Relaxed structures from a DFT study of these cases:
- a Si vacancy with 2 N in place of 2 C beside it near the interface of nitrided SiO2 on the polar faces of 4H-SiC
- a Si vacancy near the interface of nitrided SiO2 on the polar faces of 4H-SiC

They can include metastable forms and reference structures, such as a clean host or a free molecule. Learned potentials proposed many of the starting structures, and made any amorphous part.

A periodic cell (C81H3N15O62Si121, charge -2), relaxed in HSE06:
282
Lattice="11.0972 0 0 -0.4268 11.089 0 -0.4669 -0.38 26.8402" pbc="T T T"
C 7.99 0.701 0.56
C 2.03 2.061 0.735
C 3.286 7.293 0.711
C 0.202 7.945 0.699
C 10.129 2.94 0.823
C 6.332 6.521 0.771
N 5.005 1.377 0.948
C 1.211 5.059 0.887
N 8.372 8.787 0.912
N 5.403 9.566 0.894
N 10.543 10.97 0.92
N 7.092 3.609 0.991
N 4.191 4.284 0.996
N 9.244 5.825 1.028
N 2.448 10.249 0.964
Si 9.73 1.133 1.34
Si 5.023 7.856 1.32
Si 10.044 9.287 1.327
Si 7.101 10.006 1.288
Si 1.576 0.323 1.391
Si 6.681 1.903 1.377
Si 3.76 2.588 1.397
Si 8.043 7.077 1.433
Si 1.989 8.55 1.361
Si 4.137 10.758 1.398
Si 0.764 3.332 1.456
Si 8.771 4.137 1.462
Si 5.839 4.779 1.462
Si 2.943 5.517 1.453
Si -0.164 6.25 1.494
C 9.682 1.134 3.232
C 4.989 7.774 3.221
C 1.988 8.497 3.248
C 10.123 9.239 3.228
C 7.125 10.031 3.204
C 1.576 0.378 3.268
C 6.71 1.855 3.257
C 3.71 2.59 3.279
C 0.743 3.332 3.312
C 8.827 4.088 3.316
C 5.853 4.832 3.317
C 2.879 5.566 3.31
C -0.123 6.29 3.334
C 7.974 7.058 3.297
C 4.138 10.734 3.273
Si 6.272 0.142 3.906
Si 3.28 0.868 3.924
Si 0.3 1.601 3.916
Si 8.405 2.353 3.914
Si 5.427 3.091 3.918
Si 2.451 3.831 3.937
Si 10.543 4.563 3.943
Si 7.552 5.33 3.946
Si 4.579 6.063 3.932
Si 1.588 6.787 3.934
Si 9.686 7.54 3.93
Si 6.695 8.299 3.887
Si 3.705 9.007 3.893
Si 0.719 9.74 3.902
Si 8.834 10.488 3.872
C 6.27 0.139 5.795
C 3.28 0.869 5.806
C 0.3 1.601 5.796
C 8.409 2.351 5.795
C 5.434 3.095 5.788
C 2.445 3.835 5.803
C 10.542 4.573 5.805
C 7.551 5.327 5.814
C 4.575 6.064 5.807
C 1.585 6.791 5.812
C 9.683 7.54 5.803
C 6.689 8.284 5.782
C 3.706 9.004 5.787
C 0.723 9.736 5.788
C 8.83 10.481 5.764
Si 9.688 1.111 6.416
Si 6.701 1.862 6.436
Si 3.729 2.6 6.424
Si 0.729 3.338 6.423
Si 8.829 4.087 6.424
Si 5.845 4.822 6.444
Si 2.871 5.558 6.441
Si -0.132 6.305 6.43
Si 7.974 7.052 6.437
Si 4.988 7.784 6.441
Si 2.004 8.514 6.446
Si 10.113 9.261 6.431
Si 7.123 10.001 6.428
Si 4.133 10.73 6.44
Si 1.576 0.363 6.457
C 1.577 0.352 8.342
C 9.684 1.107 8.278
C 6.699 1.865 8.312
C 3.741 2.599 8.264
C 0.72 3.344 8.267
C 8.821 4.094 8.284
C 5.838 4.822 8.318
C 2.873 5.555 8.306
C -0.137 6.315 8.293
C 7.974 7.049 8.315
C 4.986 7.779 8.32
C 2.005 8.513 8.328
C 10.112 9.266 8.308
C 7.121 9.997 8.308
C 4.132 10.726 8.321
Si 7.979 0.635 8.949
Si 2.037 2.107 8.929
Si 10.1 2.842 8.869
Si 7.124 3.595 8.947
Si 1.156 5.088 8.914
Si 9.265 5.81 8.941
Si -0.141 -0.103 8.98
Si 4.978 1.371 8.95
Si 4.13 4.307 8.98
Si 6.266 6.545 8.957
Si 3.28 7.272 8.978
Si 0.29 8.035 8.952
Si 8.408 8.776 8.955
Si 5.414 9.498 8.969
Si 2.439 10.225 9.011
C 2.08 2.236 10.666
C 10.093 2.824 10.704
N 10.297 10.929 10.717
C 7.966 0.647 10.832
C 4.956 1.353 10.834
C 7.133 3.599 10.83
C 1.14 5.151 10.761
C 9.273 5.812 10.83
C 6.277 6.551 10.842
C 0.289 8.096 10.844
C 8.411 8.773 10.839
N 2.607 10.049 10.754
C 4.167 4.331 10.876
C 3.276 7.259 10.872
C 5.419 9.49 10.859
Si 0.769 3.316 11.139
Si 9.724 1.125 11.401
Si 6.668 1.869 11.436
Si 8.876 4.057 11.43
Si 7.986 7.052 11.437
Si 3.631 2.581 11.466
Si 5.861 4.828 11.479
Si 2.84 5.529 11.489
Si -0.117 6.323 11.481
Si 4.982 7.755 11.495
Si 2.01 8.54 11.467
Si 10.112 9.343 11.451
Si 7.118 10.007 11.454
Si 4.092 10.714 11.451
C 0.727 3.334 12.864
C 9.74 1.17 13.286
C 6.674 1.893 13.302
C 8.9 4.061 13.34
C 7.997 7.067 13.299
C 7.107 10.021 13.338
C 4.096 10.723 13.349
C 3.671 2.619 13.398
C 5.902 4.84 13.39
C 2.819 5.516 13.421
C -0.137 6.28 13.421
C 4.965 7.731 13.414
C 1.96 8.527 13.357
C 10.119 9.344 13.362
Si 6.237 0.169 13.925
C 1.554 0.454 13.892
Si 0.397 1.827 13.903
Si 8.421 2.355 13.88
Si 2.193 3.747 13.886
Si -0.368 4.394 13.877
Si 7.659 5.333 13.907
Si 9.683 7.609 13.932
Si 3.669 8.996 13.925
Si 8.818 10.571 13.917
Si 5.402 3.132 13.975
Si 4.544 5.969 14.04
Si 6.696 8.275 13.957
Si 3.265 0.897 14.074
Si 1.559 6.748 14.052
Si 0.722 9.827 14.101
C 0.704 3.38 15.177
H 6.714 8.267 15.439
O 8.426 2.188 15.526
O 7.939 5.451 15.53
O 3.482 8.903 15.553
O 8.591 10.736 15.564
N 6.346 0.414 15.678
O 3.734 0.991 15.681
O 4.556 5.682 15.691
N 9.506 7.766 15.659
N 5.432 3.126 15.751
N 0.732 9.349 15.847
N 1.623 6.757 15.853
Si 7.966 0.757 16.149
Si 5.135 1.49 16.292
H 0.687 3.38 16.266
Si 2.124 8.395 16.274
Si 8.983 6.314 16.405
Si 5.026 4.5 16.711
O 10.331 5.425 16.717
Si -0.609 8.732 16.704
Si 0.6 6.223 17.156
O 7.962 0.876 17.74
O 6.115 5.182 17.723
O 8.226 6.768 17.739
O 0.011 7.631 17.748
O 3.938 3.93 17.828
O 2.598 8.362 17.81
O 9.778 9.651 17.848
O 5.008 1.553 17.926
Si 6.883 6.353 18.505
O 1.15 5.624 18.602
Si 4.031 2.583 18.726
O 5.973 7.682 18.69
O 0.287 0.646 18.818
O 2.558 1.945 18.919
Si 7.64 0.39 19.226
Si 10.018 10.465 19.205
Si 2.474 8.826 19.324
O 6.047 10.345 19.293
O 2.061 10.387 19.347
Si 1.742 0.72 19.525
Si 5.542 8.851 19.715
O 9.011 -0.234 19.775
O 7.44 5.825 19.928
Si 0.681 6.368 19.998
O 3.954 8.787 19.97
O 7.41 1.723 20.114
O 10.141 6.209 20.128
O 1.444 7.819 20.087
O 4.594 2.798 20.227
O -0.38 9.828 20.569
Si 8.802 5.511 20.735
O 8.917 3.881 20.835
O 1.451 0.868 21.133
O 6.218 8.48 21.131
Si 7.909 2.7 21.309
O 1.178 5.664 21.388
Si 5.121 2.611 21.731
Si 0.221 10.707 21.81
O 6.542 3.379 21.874
O 5.442 1.077 22.167
O 8.565 6.09 22.22
O 7.645 10.405 22.164
O 8.628 1.837 22.483
Si 6.627 9.208 22.49
O 10.546 0.106 22.758
O 4.001 3.116 22.767
O 1.261 9.946 22.797
Si 8.984 0.343 22.995
Si 1.285 5.778 22.987
O 5.353 9.824 23.261
O 7.343 8.139 23.419
Si 5.301 0.242 23.544
O 1.843 4.369 23.518
Si 7.733 6.589 23.486
O 2.325 6.918 23.459
O 6.399 5.697 23.691
O -0.095 6.104 23.754
O 3.743 0.213 23.885
Si 3.187 3.666 24.035
Si 2.038 10.373 24.158
O 8.634 0.028 24.562
O 4.574 7.321 24.661
O 6.157 0.871 24.786
O 4.191 4.692 24.779
Si 5.286 5.873 24.838
O 8.643 6.535 24.8
Si 2.981 7.527 24.794
O 2.552 9.059 24.918
O 1.521 0.152 25.128
O 2.643 2.55 25.071
Si 10.126 6.048 25.114
O -0.045 2.175 25.236
O 8.284 2.365 25.366
Si 7.616 0.864 25.527
O 9.974 4.471 25.487
Si 1.431 1.665 25.703
Si 9.739 2.913 25.854
O 2.549 6.726 26.141
O -0.301 7.143 26.141
O 6.093 5.896 26.225
H 0.784 4.683 26.639
